BaMn4O8 [I4/m, no. 87] / r2SCAN+U / shortest Mn–O bond length: 1.86 angstrom / shortest Ba–O bond length: 2.83 angstrom
Ba6Pd2Ga [Fmmm] / r2SCAN+rVV10 / shortest Ba–Pd bond length: 3.26 angstrom / shortest Ba–Ga bond length: 3.39 angstrom
hexagonal SrNiO3 [P63/mmc] / r²SCAN / shortest Ni–O bond length: 1.86 angstrom / shortest Sr–O bond length: 2.69 angstrom
BaMnB2O5 [P21/c] / r2SCAN+U / shortest B–O bond length: 1.34 angstrom / shortest Mn–O bond length: 2.08 angstrom / shortest Ba–O bond length: 2.72 angstrom
wurtzstannite copper zinc silicon selenide / r²SCAN / shortest Si–Se bond length: 2.29 angstrom / shortest Cu–Se bond length: 2.39 angstrom / shortest Zn–Se bond length: 2.44 angstrom
Hf3CN2 [Immm] / r²SCAN / shortest Hf–C bond length: 2.26 angstrom / shortest Hf–N bond length: 2.28 angstrom
TaMo2O8 [Cm] / r2SCAN+U / shortest Mo–O bond length: 1.69 angstrom / shortest Ta–O bond length: 1.84 angstrom
Sr3Ir [Cmcm, no. 63] / r2SCAN+rVV10 / shortest Sr–Ir bond length: 3.00 angstrom
AgInTeSe [I212121] / r2SCAN+rVV10 / shortest In–Se bond length: 2.62 angstrom / shortest Ag–Se bond length: 2.66 angstrom / shortest Ag–Te bond length: 2.77 angstrom
Y4HfN5 [I4] / r²SCAN / shortest Hf–N bond length: 2.27 angstrom / shortest Y–N bond length: 2.40 angstrom
NbRhS4 [Pmn21] / r2SCAN+rVV10 / shortest Nb–S bond length: 2.32 angstrom / shortest Rh–S bond length: 2.36 angstrom
calcite-type iron borate / r2SCAN+U / shortest B–O bond length: 1.38 angstrom / shortest Fe–O bond length: 2.03 angstrom